{"compound": "Mo₃TaSe₆Te₂", "space_group": "Cm", "system": "ε = +2% along [100], all other strain components zero", "method": "rVV10", "density of states within about 0.4 eV of the Fermi energy [states/eV per atom]": 0.426, "strain energy E_s [meV per atom]": 1.329, "uniaxial stress (tension positive) [GPa]": 0.867}
{"compound": "SrNiO3", "space_group": "P63mc", "system": "-2.25% biaxial strain in the (11-20) plane, other dimensions held", "method": "HSE06", "calculated direct band gap [eV]": 3.171, "strain energy E_s [meV per atom]": 9.695, "mean biaxial stress (tension positive) [GPa]": -4.920}
{"compound": "ReB₃", "space_group": "R-3m", "system": "+3% biaxial strain parallel to (0001), zero out-of-plane strain", "method": "LDA", "density of states within about 0.2 eV of the Fermi energy [states/eV per atom]": 0.372}
{"compound": "Ti8SiC3", "space_group": "R-3m", "method": "r2SCAN+rVV10", "calculated band gap [eV]": 0.00}
{"compound": "C₅H₅I₃GaN", "space_group": "P2₁/c", "method": "LDA", "volume [Å³/atom]": 16.9}
{"compound": "NiV₄InSe₈", "space_group": "F-43m", "method": "optB88-vdW", "net spin moment [μB per atom]": 0.36}
{"compound": "TiSe5", "space_group": "Cmcm", "system": "+2.4% biaxial strain in the (010) plane", "method": "r2SCAN+D3(BJ)", "longest Ti bond length in the first coordination shell [Å]": 2.699, "lattice strain perpendicular to the (010) planes [%]": -0.833}
{"compound": "4H-Ge", "system": "shear strain of +1.5% between the [0001] and [11-20] directions", "method": "GFN1-xTB (tight binding)", "lowest ω_opt(Γ) (< 0 if imaginary) [1/cm]": 41.50}